Calculated properties

LC-ωPBE-D3(BJ)/SMD//B3LYP-D4 gives the reaction in which HCl cleaves the W–N bond of WO2(OH)-NHWO2OH, a model fragment of an oxidised tungsten nitride surface, in an aqueous medium (1 M pre-complexed etchant, +3 explicit H2O, new metal-ligand bond forms first) (remark: this method missed its lab check; the metal has fewer neighbors than in many solids, so may react far more easily than its film; the metal may hold too few waters; ωB97M-V's barriers on metals are below measured ones; forms with a further bridge, which can be much lower, were left out) a ΔG‡(25 °C, largest rise from reactants or any earlier minimum) of 31.8 kJ mol⁻¹ and a log₁₀(k_TST/s⁻¹) per bond (25 °C, [preassociated etchant] = 1 M) of 7.2.
r2SCAN+rVV10 predicts that a surface O atom (bonded to H, and to Ta of the adsorbate; donating an H bond to O; 1.1 Å above the adsorbate-free surface's top heavy atom) beside reacted TaBr5 (turned into Br5HOTa (with OH from the slab, with no bond to the surface)) on surface-hydroxylated (0001) α-Al2O3 (areal density of bridging OH = 15.3 nm⁻²) (areal coverage of 0.73 per square nanometer) (remark: other products may be lower) has a bonded O–H distance of 1.00 Å, a d(O–Ta_ads) of 1.95 Å and a length of the hydrogen bond donated to oxygen, measured between H and the acceptor of 1.75 Å.
transition-state theory on RPBE with PBEsol's prefactor predicts that one Ru adatom at the A step of Pd(111), the step with a square microfacet (remark: the same calculation in r2SCAN+rVV10 missed its lab check on barriers; the adatom is metastable, as it's lower once it enters or rearranges the surface; the slab's magnetism may be an artefact; only a scale, as the barrier is under 3 kT) has a terrace hopping rate per path at 100 °C of 1.7e+11 s⁻¹, a terrace hopping rate per path at 250 °C of 3.7e+11 s⁻¹ and a terrace hopping rate per path at 400 °C of 5.7e+11 s⁻¹.
DFT-PBEsol gives antimony at the [1-10] tilt Σ3 (112) symmetric coincidence-site-lattice grain boundary in BCC Mo (0.73 nm² per solute atom) (remark: only its sign in r2SCAN was checked against measurements) a change in ideal work of separation per segregant atom, Rice-Wang thermodynamic model, segregant at its most favourable site on either fracture surface (negative if embrittling) of -2.81 eV.
ωB97M-V//r2SCAN+rVV10 gives the ligand transfer F* + SiBr4 → Br* + SiFBr3, which hands Br to a top In atom (originally bonded to 6 F) on InF3(01-12) (A = 1.17 nm² per surface cell) (remark: r2SCAN+rVV10 missed its lab check on barriers) an Ea from the adsorbed state of 0.28 eV, an apparent activation barrier relative to the separated reactants of -0.21 eV and an ETS − E_products(ads) of 1.11 eV.
rev-vdW-DF2 gives SiMe3(NMe2) adsorbed on bare WC(0001), ending in W (coverage 1.14 per nm², reacted: split into SiC4H12N (on W), CH2 (on W) and H (on W), 1 Si-C and 1 C-H bonds opened) (remark: the same calculation in r2SCAN+rVV10 missed its lab check; other products may be lower) an E_ads for reactive adsorption from the gas phase (negative if exothermic) of -3.42 eV.
r2SCAN-D4/SMD//B3LYP-D4 gives the Ge-H bond cleavage of cluster GeH2(GeH3)-H (Ge model) by HF2⁻(aq) with NH4⁺(aq) (3 extra explicit H2O, [preassociated etchant] = 1 M, direct route, no adduct) (remark: this method missed its lab check; ωB97M-V's barriers for Ge and SiGe are far above those from measured etch rates) a ΔG‡(25 °C, largest rise from reactants or any earlier minimum) of 114.5 kJ mol⁻¹ and a log₁₀(k_TST/s⁻¹) per bond (25 °C, [preassociated etchant] = 1 M) of -7.3.
DFT-r2SCAN predicts that a freestanding 3.22-nm-thick (010)-oriented thin film of ZrSi2 (zirconium disilicide) (#63) (21 atomic layers thick, Si surface and Zr subsurface layers 2.14 Å apart on each side before relaxation, [001] transport at 300 K, resolved by projection onto atom-centered spheres) has a fraction of the ballistic conductance carried by layer 19 from the top (Si) of 1.7 %, a fraction of the ballistic conductance carried by layer 20 from the top (Zr) of 10.9 % and a fraction of the ballistic conductance carried by layer 21 from the top (Si) of 12.3 %.
DFT-PBEsol gives a single Co atom adsorbed on the Rh(111) surface at a biaxial tensile strain of 1.5% (remark: not checked against measurements) a hopping diffusion barrier E_hop along the lowest-barrier direction of 0.247 eV.
r2SCAN ΔSCF on HSE06 geometries gives a Si atom (bonded to 3 O at 1.61 to 1.67 Å and 1 Si at 2.37 Å; 1.1 Å from the defect's centre; 2.1 Å into the amorphous SiO2 from the interface) at an O vacancy (charge -2; 2.0 Å into the amorphous SiO2 from the interface) in a stack of SiO2 on 4H-SiC(11-20) (remark: atoms' shifts narrowly missed their lab check; one small model of the interface; its carriers may lie in a trap of the stack's own; the defect has rebonded away from its first site; the frozen core made Si's shifts 12% too large in test molecules; not converged with the cell's size) a XPS binding-energy shift of Si 2p from the same atom's defect-free value of -2.76 eV.
rev-vdW-DF2//r2SCAN+rVV10 gives the etch step CH3F(g) → CH3 (on 3 Re) + F (on 3 Re) (CH3F breaking its C-F bond) on uncovered Re(0001) surface (A = 1.05 nm² per surface cell) (remark: not checked against measurements) a ΔE_ads before reaction (negative if bound) of -0.27 eV and an energy of reaction, separated reactants to product of -1.68 eV.
r2SCAN molecular dynamics gives one impact of a neutral 15 eV Ar atom on bare (100) face of Si0.5Ge0.5 reconstructed into a p(2×2) pattern of tilted dimers (incident along the normal, aimed at a point 0.1 Å from the highest atom, which is Ge, on a line that passes 0.09 Å from Ge at the top and 1.84 Å from Ge 1.7 Å below the top, slab at 0 K, depths below the host's highest atom, negative above it) (remark: one trajectory, not a mean) a potential energy gain after 78.2 fs of 3.66 eV, a potential energy gain after 119.7 fs of 8.01 eV and a potential energy gain after 539.7 fs of 7.58 eV.
r2SCAN on HSE06 geometries predicts that the complex formed by a substitutional Ga atom and an interstitial Mn atom in diamond cubic silicon (charge +1, spin 5/2, about C3v symmetry, nucleus: Ga with 4 Si at 2.33 to 2.49 Å and 1 Mn at 2.47 Å, part of the defect, 2.47 Å from the atom with the most spin) has an atomic spin population (Voronoi partitioning) of 0.067 electrons.
DFT-r2SCAN predicts that the Σ5 (210)[001] symmetric tilt CSL boundary in L1₂ Al3Sc with Al substituted by Cl (solute swapped for an Al atom 1.5 Å from the plane of the boundary, one per 1.12 nm² of boundary area) (remark: not checked against measurements) has an energy of the segregated solute minus that of the solute on a substitutional site in bulk Al3Sc of -1.52 eV.
DFT-r2SCAN gives Mg on Ru's site in amorphous Ru80P20 (mean over sites) (remark: not checked against measurements; a learned potential made the glass; sites were chosen for an easy hop of the host's atom) a binding energy with an adjacent ruthenium vacancy, positive when binding is favorable of 0.38 eV.
r2SCAN on HSE06 geometries predicts that the complex formed by a Be atom occupying a B lattice site and a C atom occupying a N lattice site in hexagonal boron nitride (at the measured lattice, charge 0, spin 1, about C2v symmetry, nucleus: B with 2 N at 1.42 to 1.44 Å and 1 C at 1.50 Å, 1.5 Å from the atom with the most spin, mean of 2 alike) (remark: the ground state is unsure; in a test radical the isotropic part was over 25% off the all-electron value) has a ¹¹B isotropic HFCC of -13.7 MHz and a ¹¹B anisotropic hyperfine constant b (A∥ = a + 2b) of 3.34 MHz.